Calculated properties

RPBE on r²SCAN geometries run on dinickel silicide (Ni2Si) (No. 62), iridium impurity atoms dissolved, rich limits set by the pure elements or spontaneous vacancies, ignoring other compounds (remark: not checked against measurements; the whole cell distorts, so it may depend on the cell's size; this route is in doubt) finished: activation energy for interstitial diffusion at equilibrium under Ni-rich conditions, referenced to the most stable site = 4.25 eV, activation energy for interstitial diffusion at equilibrium under Si-rich conditions, referenced to the most stable site = 5.02 eV
optB86b-vdW on r²SCAN geometries run on zirconium diboride (ZrB2) (No. 191), titanium impurity atoms dissolved, rich limits set by the pure elements or spontaneous vacancies, ignoring other compounds (remark: not checked against measurements; may not be converged with the cell's size; this route is in doubt) finished: activation energy for interstitial diffusion at equilibrium under Zr-rich conditions, referenced to the most stable site = 11.28 eV, activation energy for interstitial diffusion at equilibrium under B-rich conditions, referenced to the most stable site = 14.44 eV
RPBE on r²SCAN geometries run on hafnium monocarbide (HfC) (No. 225), tantalum impurity atoms dissolved, rich limits set by the pure elements or spontaneous vacancies, ignoring other compounds (remark: not checked against measurements) finished: activation energy for interstitial diffusion at equilibrium under Hf-rich conditions, referenced to the most stable site = 11.61 eV, activation energy for interstitial diffusion at equilibrium under C-rich conditions, referenced to the most stable site = 12.73 eV
PBEsol on r²SCAN geometries run on hafnium diboride (HfB2) (No. 191), chromium impurity atoms dissolved, rich limits set by the pure elements or spontaneous vacancies, ignoring other compounds (remark: not checked against measurements; may not be converged with the cell's size; this route is in doubt) finished: activation energy for interstitial diffusion at equilibrium under Hf-rich conditions, referenced to the most stable site = 8.03 eV, activation energy for interstitial diffusion at equilibrium under B-rich conditions, referenced to the most stable site = 11.27 eV
optB86b-vdW on r²SCAN geometries run on zirconium disilicide (ZrSi2) (No. 63), tantalum impurity atoms dissolved, rich limits set by the pure elements or spontaneous vacancies, ignoring other compounds (remark: not checked against measurements) finished: activation energy for interstitial diffusion at equilibrium under Zr-rich conditions, referenced to the most stable site = 4.09 eV, activation energy for interstitial diffusion at equilibrium under Si-rich conditions, referenced to the most stable site = 5.46 eV
RPBE on r²SCAN geometries run on Ti5Si3 (P63/mcm), dissolved V, rich limits set by the pure elements or spontaneous vacancies, ignoring other compounds (remark: not checked against measurements) finished: activation energy for interstitial diffusion at equilibrium under Ti-rich conditions, referenced to the most stable site = 2.77 eV, activation energy for interstitial diffusion at equilibrium under Si-rich conditions, referenced to the most stable site = 3.97 eV
RPBE on r²SCAN geometries run on iridium dioxide (IrO2) (No. 136), germanium impurity atoms dissolved, rich limits set by the pure elements or spontaneous vacancies, ignoring other compounds (remark: not checked against measurements) finished: activation energy for interstitial diffusion at equilibrium under Ir-rich conditions, referenced to the most stable site = 6.30 eV, activation energy for interstitial diffusion at equilibrium under O-rich conditions, referenced to the most stable site = 8.13 eV
optB86b-vdW on r²SCAN geometries run on titanium monosilicide (TiSi) (No. 62), niobium impurity atoms dissolved, rich limits set by the pure elements or spontaneous vacancies, ignoring other compounds (remark: not checked against measurements; this route is in doubt) finished: activation energy for interstitial diffusion at equilibrium under Ti-rich conditions, referenced to the most stable site = 6.24 eV, activation energy for interstitial diffusion at equilibrium under Si-rich conditions, referenced to the most stable site = 7.78 eV
RPBE on r²SCAN geometries run on hafnium mononitride (HfN) (No. 225), germanium impurity atoms dissolved, rich limits set by the pure elements or spontaneous vacancies, ignoring other compounds (remark: not checked against measurements) finished: activation energy for interstitial diffusion at equilibrium under Hf-rich conditions, referenced to the most stable site = 8.29 eV, activation energy for interstitial diffusion at equilibrium under N-rich conditions, referenced to the most stable site = 7.67 eV
RPBE on r²SCAN geometries run on tantalum mononitride (TaN) (No. 187), zinc impurity atoms dissolved, rich limits set by the pure elements or spontaneous vacancies, ignoring other compounds (remark: not checked against measurements) finished: activation energy for interstitial diffusion at equilibrium under Ta-rich conditions, referenced to the most stable site = 8.16 eV, activation energy for interstitial diffusion at equilibrium under N-rich conditions, referenced to the most stable site = 10.05 eV